Computed values

Calculations on the (201) surface of IrSi (iridium silicide) in Pnma (outer planes as cut: Si/Ir/IrSi/IrSi at depths of 0.0/0.4/0.6/1.6 Å, axes: 5.6 × 3.3 × 6.3 Å) with RPBE//rev-vdW-DF2 (remark: not checked against measurements) yield a specific surface energy of 2.2 J/m2.
Calculations on O trapped at a vacancy of Al in NiAl in Pm-3m (O next to 4 Al and 1 Ni, one Ni atom moved from its own site to a site of Al, including the vacancy's formation, O taken from O2 gas, removed Al referred to the pure element) with PBEsol on rescaled r2SCAN geometries (remark: not checked against measurements) yield an energy of solution ΔE_sol (ZPE not included) of 0.09 eV and a solution energy including r2SCAN zero-point energy of 0.11 eV.
With HSE06-D3(BJ)//r2SCAN+rVV10, we obtain for the reaction H* + H* → H2(g) (recombinative desorption) at neighbouring atoms of two dimers in one row (Ge-H and Ge-H) on otherwise clean Ge(001)-2×1, with one Sn atom as the first atom's partner in its dimer (2.56 nm² cell) (remark: r2SCAN+rVV10 missed its lab check on barriers) an E_a of 1.65 eV and a reverse activation barrier measured from the adsorbed final state of 0.75 eV.
Calculations on the Co(CO)3···HI precursor complex on the gas-phase oxidative-addition pathway to CoHI(CO)3 (total electron spin 1/2) with r2SCAN-D4//ωB97X-D3(BJ) (remark: not checked against measurements) yield a ΔH(298 K) relative to separated reactants of -53.5 kJ/mol.